With r2SCAN+rVV10, we obtain for Pb(001) in contact with KCl(001) a film–substrate separation of 3.56 Å.

Calculations on Pb(111) in contact with diamond-type C(111) with r2SCAN+rVV10 yield a film–substrate separation of 3.02 Å.

Calculations on Ga(010) on KBr(001) (rock salt structure) with r2SCAN+rVV10 yield a film–substrate separation of 3.34 Å.

With r2SCAN+rVV10, we obtain for Re(0001) in contact with AlPO₄(10−12) a film–substrate separation of 1.92 Å.

Calculations on Bi(0001) in contact with KBr(001) with r2SCAN+rVV10 yield a film–substrate separation of 3.48 Å.

Calculations on Fe(110) in contact with LiAlO₂(100) with r2SCAN+rVV10 yield a film–substrate separation of 1.80 Å.

With r2SCAN+rVV10, we obtain for monolayer SnS on Ti(0001) (remark: the sheet didn't stay whole) a vertical separation d_z at the interface of 1.727 Å.

Calculations on Ru(0001) in contact with K-ended KMgF₃(001) with r2SCAN+rVV10 yield a film–substrate separation of 3.05 Å.